First-principles data

Q: What does DFT (PBE) give for Ba$_3$BS$_4$Cl (I4/mcm)?
A: The magnetization M is 0.00 μ_B/atom.

Task: estimate the DFT (r2SCAN) result for FeCr$_2$Se$_4$ (Fd$\bar{3}$m).
Answer: cell volume per atom 20.8 Å^3/atom

Q: What does r2SCAN+rVV10 give for K$_2$RuO$_4$ (Pnma)?
A: The maximum on-site magnetic moment is 0.79 μB, the saturation magnetization is 0.00 T and the energy of the lowest non-ferromagnetic order relative to the ferromagnetic state is -6 meV per magnetic atom.

Task: estimate the DFT (r2SCAN) result for Cr$_5$O$_8$ (P$\bar{1}$).
Answer: saturation magnetization 0.00 T, spin polarization ratio at the Fermi energy (absolute value) 0.0 % and energy of the lowest non-ferromagnetic order relative to the ferromagnetic state -47 meV per magnetic atom

Task: estimate the DFT (r2SCAN) result for RhAsTe (P2$_1$3).
Answer: computed minimum vertical gap between the valence and conduction bands 1.07 eV

Q: What does PBEsol+DMFT at 600 K, paramagnetic give for spinel CdMn$_2$O$_4$ (double counting: following, kelvin: 600)?
A: The paramagnetic DMFT band gap is 1.9 eV, the maximum persistent local moment μ$_{loc}$ (one Cartesian component, paramagnetic DMFT) is 3.9 μB and the largest DMFT instantaneous on-site magnetic moment (z component) is 3.99 μB.

Task: estimate the DFT (r2SCAN) result for CaFe$_2$SnO$_6$ (C2/c).
Answer: cell volume per atom 12.7 Å^3/atom

Task: estimate the DD-r2SCANH with spin-orbit coupling result for LiZnIn$_2$P$_3$ (I$\bar{4}$m2).
Answer: computed band-gap energy 1.68 eV

Task: estimate the r2SCAN+rVV10 result for TlAgHgO2 (C2/c) (no spin).
Answer: formation enthalpy -0.46 eV atom⁻¹

Task: estimate the DFT (PBE) result for BaU$_2$S$_4$ (I$\bar{4}$2d).
Answer: density ρ 7.64 g cm⁻³, ΔE vs. competing phases 151 meV per atom, energy of cohesion 5.33 eV atom⁻¹ and electronic density of states at the Fermi level N(E$_F$) 1.47 per eV per atom

Task: estimate the PBE linear response, mean field result for CuAu-I-type MnPt (transition: Néel).
Answer: linear-response MFA antiferromagnetic transition temperature T_N 1208 K

Q: What does DFT (PBE) give for ilmenite-type LiTaO$_3$?
A: The magnetization M is 0.00 μ_B/atom.

Task: estimate the r2SCAN+U result for TlCuTiF$_7$ (P$\bar{1}$).
Answer: cell volume per atom 14.0 Å^3/atom

Task: estimate the hybrid DFT (HSE06) result for Sc(SO$_4$)Br (C2/c).
Answer: computed minimum vertical gap between the valence and conduction bands 5.04 eV

Task: estimate the DFT (r2SCAN) result for FeAlF$_6$ (Fm$\bar{3}$m).
Answer: formation enthalpy -3.21 eV atom⁻¹

Q: What does DFT (r2SCAN) give for CsGdSiO4 (I-4)?
A: The cell volume per atom is 22.5 Å^3/atom.

Task: estimate the DFT (PBEsol) result for LaAl$_2$Ge$_2$ (P$\bar{3}$m1).
Answer: density ρ 5.11 g cm⁻³ and electronic density of states at the Fermi level N(E$_F$) 0.37 per eV per atom

Task: estimate the DFT (r2SCAN) result for AcFe2Ge2 (I4/mmm).
Answer: maximum on-site magnetic moment 2.74 μB, saturation magnetization 0.00 T, spin polarization ratio at the Fermi energy (absolute value) 0.0 % and energy of the lowest non-ferromagnetic order relative to the ferromagnetic state -41 meV per magnetic atom

Task: estimate the DFT (r2SCAN) result for Ti$_4$Nb$_2$HgSb (Pmmm).
Answer: cell volume per atom 17.8 Å^3/atom

Task: estimate the derived from G0W0 with the Bethe-Salpeter equation (from r2SCAN) result for tetragonal YOCl (P4/nmm).
Answer: computed absolute offset of the optical energy gap from 5.2 eV 1.55 eV

Task: estimate the r2SCAN+D4 result for SeBrCl$_3$ (I$\bar{4}$3m).
Answer: density ρ 2.96 g cm⁻³ and ΔE vs. competing phases 9 meV per atom

Q: What does hybrid DFT (HSE06) give for Sr$_3$Mg$_3$Sb$_4$ (I$\bar{4}$3d)?
A: The computed band-gap energy is 1.36 eV.

Task: estimate the DFT (r2SCAN) result for CaIr (Pm$\bar{3}$m).
Answer: density ρ 9.95 g cm⁻³, energy of cohesion 4.67 eV atom⁻¹ and electronic density of states at the Fermi level N(E$_F$) 0.47 per eV per atom

Q: What does DFT (r2SCAN) give for GdC$_4$ (C2/m)?
A: The electronic density of states at the Fermi level N(E$_F$) is 0.27 per eV per atom.

Task: estimate the DFT (r2SCAN) result for CsPbLuF$_6$ (P3m1).
Answer: computed minimum vertical gap between the valence and conduction bands 5.61 eV

Q: What does hybrid DFT (HSE06) give for FeScF$_6$ (Fm$\bar{3}$m)?
A: The cell volume per atom is 15.3 Å^3/atom.

Task: estimate the DFT (r2SCAN) result for Cd3V2O8 (C2/m).
Answer: density ρ 5.58 g cm⁻³ and energy of cohesion 4.71 eV atom⁻¹

Task: estimate the DFT (PBE) result for Na$_6$O$_2$Te (Fm$\bar{3}$m).
Answer: magnetization M 0.00 μ_B/atom

Q: What does DFT (r2SCAN) give for BaCrO$_4$ (I4$_1$/a) (remark: the crystal is unstable)?
A: The O$_2$ release energy is 3.58 eV per molecule.

Task: estimate the DFT (r2SCAN) result for MgH(BH$_4$) (I$\bar{4}$).
Answer: computed minimum vertical gap between the valence and conduction bands 6.03 eV

Task: estimate the r2SCAN+rVV10 result for NaAgHg2F6 (R3).
Answer: modulus of elasticity in shear 12 GPa and Young's modulus (Y) 33 GPa

Q: What does r2SCAN+U give for CaMn2PtO6 (Cmmm)?
A: The computed band-gap energy is 0.00 eV.